| Formula | Symmetry | Case | experimental value | Functional | Remark | Result |
|---|---|---|---|---|---|---|
| As3 Cs3 Ni2 O10 | P1, No. 1 | - | - | r2SCAN+U | - | heat of formation -1.64 eV per atom |
| Dy3GaO6 | Cmc21 | - | - | PBE | - | heat of formation -3.15 eV per atom |
| O2 Te1 | Pc, No. 7 | - | O2 Te1 (P41212): cohesive energy 241.8 kcal/mol; O2 Te1 (paratellurite, P41212): density 6.018 g/cm³ (298 K, X-ray diffraction) | r2SCAN | - | ρ 5.59 g/cm^3; decomposition energy (negative if stable) 36 meV atom⁻¹; cohesive energy 3.67 eV per atom |
| Fe1 O5 Pb1 V1 | C2/c, No. 15 | - | - | r2SCAN+U | - | heat of formation -1.96 eV per atom |
| F4 K1 Y1 | P4/mmm, No. 123 | no spin | - | PBE | - | computed direct band gap 6.92 eV |
| B3 Re3 W4 | P6₃mc, No. 186 | no spin | - | r2SCAN | - | G 163 GPa; Young's modulus 425 GPa |
| Br1 Gd1 I5 Y1 | P1, No. 1 | - | - | r2SCAN+rVV10 | - | volume 44.5 Å^3/atom |
| HfBr4 | P2/c | - | - | HSEsol | - | volume 35.1 Å^3/atom |
| GdHfF7 | P21 | - | - | r2SCAN | - | maximum local moment m_max 6.85 μ_B; saturation magnetization 0.00 T; E(lowest non-FM order) − E(FM) 0.0 meV per magnetic atom |
| Pb3Br2ClF3 | Cmme | no spin | - | r2SCAN | - | heat of formation -1.91 eV per atom |
| Ba2 Cr2 Cs1 F11 | I4/mmm, No. 139 | - | - | PBE | - | ρ 4.17 g/cm^3; cohesive energy 4.80 eV per atom |
| Na2OsTaO6 | P21/c | - | - | r2SCAN | - | ρ 7.55 g/cm^3; cohesive energy 5.70 eV per atom |
| B4 Li2 O7 | C2, No. 5 | - | B4 Li2 O7 (I41cd): optical gap 7.3 eV (absorption edge) | HSE06 | - | computed band gap 6.82 eV |
| H3 I1 O2 | P1, No. 1 | - | - | r2SCAN+D4 | - | net magnetization 0.00 Bohr magnetons per atom |
| LiPbGaF6 | P-31c | - | - | PBE | - | heat of formation -2.65 eV per atom |
| UIrGa5 | P4/mmm | - | - | PBE | - | net magnetization 0.00 Bohr magnetons per atom |
| Mn1 Pt1 Sb2 Ti2 | R3m, No. 160 | - | - | r2SCAN | the magnetic order is undecided | net magnetization 0.17 Bohr magnetons per atom |
| K2WSe4 | Fd-3m | - | - | r2SCAN | - | volume 80.8 Å^3/atom |
| alpha-Mg₃Sb₂ | - | - | density 4.09 g/cm³ | PBE | - | ρ 3.95 g/cm^3; decomposition energy (negative if stable) 6 meV atom⁻¹; cohesive energy 2.35 eV per atom |
| Be2 F7 Sc1 | Pa-3, No. 205 | - | - | an optimally tuned hybrid | - | computed band gap 14.01 eV |
| Cr1 Li5 Mn3 P4 | Cm, No. 8 | - | - | r2SCAN | - | maximum local moment m_max 3.78 μ_B; saturation magnetization 0.00 T |
| Cr2 H5 P4 Rb9 | C2/m, No. 12 | - | - | r2SCAN+rVV10 | - | heat of formation -0.35 eV per atom |
| half-Heusler MgNiBi | - | - | - | r2SCAN | - | volume 19.9 Å^3/atom |
| beta-As₂Te₃ | - | - | As2Te3 (C2/m): formation enthalpy -9 kcal/mol (298 K) | r2SCAN+rVV10 | - | heat of formation 0.01 eV per atom |
| Ir1 Ni2 W1 | Pmmn, No. 59 | - | - | r2SCAN | - | net magnetization 0.00 Bohr magnetons per atom |
| Ba1 O7 Pa2 Rb2 | I4/mmm, No. 139 | - | - | r2SCAN | - | net magnetization 0.00 Bohr magnetons per atom |
| cubic ZnO₂ | - | - | - | HSE06 | - | computed direct band gap 4.60 eV |
| Co2 O8 Sr3 | R-3m, No. 166 | - | - | r2SCAN | - | ρ 4.82 g/cm^3; decomposition energy (negative if stable) 101 meV atom⁻¹; cohesive energy 4.84 eV per atom |
| Br6 Cr1 Fe1 | Fdd2, No. 43 | - | - | r2SCAN+rVV10 | - | heat of formation -0.88 eV per atom |
| CsTlPb2F6 | Pmc21 | - | - | r2SCAN+rVV10 | - | ρ 7.18 g/cm^3; decomposition energy (negative if stable) 25 meV atom⁻¹; cohesive energy 3.97 eV per atom |
| Na2CdSi | P63/mmc | - | - | r2SCAN | - | volume 23.0 Å^3/atom |
| ordered CsSn₀.₅Si₀.₅I₃ | I4/m, No. 87 | - | - | r2SCAN+rVV10 | - | volume 42.5 Å^3/atom |